Simulation summary

## HfTaVN(001) surface in P4/nmm
r²SCAN results
work function: 2.9 eV

## HfTe4(210) surface in P4/mcc
r²SCAN+rVV10 results
work function: 4.6 eV

## V5SiC2(010) surface in Immm
r²SCAN results
work function: 3.4 eV

## Zr6C2O(103) surface in Pnnm
r²SCAN results
work function: 3.1 eV

## MgCuAs in Pnma, (101) surface
PBEsol results
work function: 3.1 eV

## Sc3IrO(010) surface in Cmcm
r²SCAN+rVV10 results
work function: 3.5 eV

## CuRh2Te4(111) surface in Fd-3m
r²SCAN results
work function: 4.7 eV

## Cu5Au6(123) surface in Immm
r²SCAN results
work function: 4.9 eV

## Hf2Ti3Ge4(11-3) surface in P21/c
r²SCAN results
work function: 3.9 eV

## CsCl-type ScCo(221) surface
r²SCAN results
work function: 3.5 eV

## Ti3Ge(110) surface in I-4
LDA results
work function: 3.9 eV

## Cu3Au4In in I4/mmm, (101) surface
r²SCAN results
work function: 4.5 eV